At the DD-r²SCAN level, a N-on-O substitution in rutile tin(IV) oxide (space group P42/mnm, no. 136) (μ_tot(q = +5) = 0 μB, μ_tot(q = +4) = 1 μB) (remark: it has rearranged away from the named sites; the same atoms are lower as another defect; an unsure charge correction; such barriers missed their lab check, and real ones can be far lower) shows a Marcus barrier for electron capture in charge state +5 of 0.42 eV, a classical activation energy for hole capture at charge +4, from the CC diagram of 0.16 eV and a Marcus-theory energy barrier to hole capture, initial charge +4 of 0.15 eV.
At the HISS level, a Co-on-Ti substitution in rutile (titanium(IV) oxide) (total spin moment of 1 μB in the 0 charge state and 2 μB in the -1 charge state, with a metastable structure in the -1 charge state) (remark: the same atoms are lower as another defect; a lower electronic state was found; depends on the cell's size; such barriers missed their lab check, and real ones can be far lower) shows a Marcus barrier for electron capture in charge state 0 of 0.97 eV.
At the DD-r²SCAN level, the As-Si pair (As_Si–Si_i) in diamond cubic elemental silicon (space group Fd-3m, no. 227) (μ_tot(q = 0) = 1 μB, μ_tot(q = -1) = 0 μB) (remark: it has rearranged away from the named sites; other motions may carry the capture; one vibration describes it poorly; such barriers missed their lab check, and real ones can be far lower) shows a Marcus barrier for electron capture in charge state 0 of 0.14 eV and a Marcus-theory energy barrier to hole capture, initial charge -1 of 0.85 eV.
According to r2SCAN, a Co-on-Ga substitution in cubic gallium monophosphide (μ_tot(q = 0) = 2 μB, μ_tot(q = -1) = 3 μB) (remark: depends on the cell's size; such barriers missed their lab check, and real ones can be far lower) has a Marcus-theory energy barrier to hole capture, initial charge -1 of 0.06 eV.
According to HISS, an Al-on-Ti substitution in tetragonal strontium titanium trioxide (space group I4/mcm, no. 140) (μ_tot(q = 0) = 1 μB, μ_tot(q = -1) = 0 μB) (remark: one charge is never the lowest (negative U); depends on the cell's size; may include a distortion of the host itself; from an extrapolated curve; such barriers missed their lab check, and real ones can be far lower) has a Marcus barrier for electron capture in charge state 0 of 0.71 eV, a classical activation energy for hole capture at charge -1, from the CC diagram of 0.07 eV and a Marcus-theory energy barrier to hole capture, initial charge -1 of 0.07 eV.
According to r2SCAN, the Zn-vacancy pair (Zn_Ga–Va_As) in ZB gallium monoarsenide (total spin moment of 1 μB in the +1 charge state and 0 μB in the 0 charge state, with a metastable structure in the 0 charge state) (remark: one charge is never the lowest (negative U); one vibration describes it poorly; one charge would lose its carrier to a band; from an extrapolated curve; such barriers missed their lab check, and real ones can be far lower) has a Marcus barrier for electron capture in charge state +1 of 0.08 eV, a classical activation energy for hole capture at charge 0, from the CC diagram of 0.24 eV and a Marcus-theory energy barrier to hole capture, initial charge 0 of 0.21 eV.
According to HISS, a vacancy of N next to interstitial H in β-Si3N4 (space group P63/m) (on the N site with 3 Si neighbours at a mean 1.73 Å, net spin 1 μB at charge +1 and 0 μB at charge 0, in a metastable form at charge +1) (remark: one charge is never the lowest (negative U); such barriers missed their lab check, and real ones can be far lower) has a Marcus barrier for electron capture in charge state +1 of 1.83 eV, a classical activation energy for hole capture at charge 0, from the CC diagram of 0.01 eV and a Marcus-theory energy barrier to hole capture, initial charge 0 of 0.02 eV.
According to DD-r²SCAN, a Ga-on-Zr substitution in monoclinic zirconium(IV) oxide (μ_tot(q = 0) = 1 μB, μ_tot(q = -1) = 0 μB) (remark: the same atoms are lower as another defect; from an extrapolated curve; such barriers missed their lab check, and real ones can be far lower) has a Marcus barrier for electron capture in charge state 0 of 2.01 eV.
At the r2SCAN level, a S-on-O substitution in hafnium zirconate (space group Pc, no. 7) (at an O site coordinated by 2 Hf and 1 Zr (mean distance 2.11 Å), magnetic moment 0 μB in charge state +4 and 1 μB in charge state +3, metastable configuration in charge state +4) (remark: it has rearranged away from the named sites; one charge is never the lowest (negative U); from an extrapolated curve; such barriers missed their lab check, and real ones can be far lower) shows a Marcus barrier for electron capture in charge state +4 of 0.37 eV.
According to r2SCAN, a Tc-on-Mg substitution in rock salt magnesium monoxide (μ_tot(q = +3) = 2 μB, μ_tot(q = +2) = 3 μB) (remark: one charge would lose its carrier to a band; from an extrapolated curve; such barriers missed their lab check, and real ones can be far lower) has a Marcus-theory energy barrier to hole capture, initial charge +2 of 0.47 eV.
At the DD-r²SCAN level, Ga on Si's site next to Zr on Si's site in alpha-quartz SiO2 (space group P3221) (net spin 2 μB at charge +1 and 1 μB at charge 0, in a metastable form at charge 0) (remark: it has rearranged away from the named sites; the same atoms are lower as another defect; the carrier changes its orbital on the way; one vibration describes it poorly; such barriers missed their lab check, and real ones can be far lower) shows a Marcus-theory energy barrier to hole capture, initial charge 0 of 0.00 eV.
According to HISS, Ba on Hf's site next to F on O's site in monoclinic HfO2 (space group P21/c) (on the O site with 3 Hf neighbours at a mean 2.08 Å, net spin 1 μB at charge 0 and 0 μB at charge -1) (remark: one charge is never the lowest (negative U); the host also self-traps holes; such barriers missed their lab check, and real ones can be far lower) has a Marcus-theory energy barrier to hole capture, initial charge -1 of 0.01 eV.